Calculated properties

crystal	case	theory	remark	ΔE_seg (reference: same defect in bulk MoSi2, negative = segregation favored) [eV]
diffusion of the Si vacancy along the coincidence interface of tetragonal MoSi2(110) with β-Si3N4(0001)	3:1 coincidence cell, rotation angle 29.9°, Si3N4 strained by 3.1% and 2.8%	RPBE	the same calculation in r2SCAN missed its lab check; an idealized interface	-0.11
diffusion of the Si self-interstitial along the coincidence interface of tetragonal MoSi2(110) with Ru(0001)	7:19 coincidence cell, rotation angle 4.2°, Ru strained by 1.6% and 1.3%	RPBE	the same calculation in r2SCAN missed its lab check; an idealized interface; metastable, as the host can rebuild around the defect; the defect probably lies lower away from the interface	-2.74
diffusion of the pair of substitutional B and a vacancy on Si sites along the coincidence interface of tetragonal MoSi2(110) with Ti-terminated TiN(111)	4:9 coincidence cell, rotation angle 0.1°, TiN strained by 0.9% and 0.6%	RPBE	the same calculation in r2SCAN missed its lab check; an idealized interface	-1.57
diffusion of the pair of substitutional Al and a vacancy on Si sites along the (114)[1-10] symmetric tilt grain boundary in C11b MoSi2	-	PBEsol	not checked against measurements	-2.59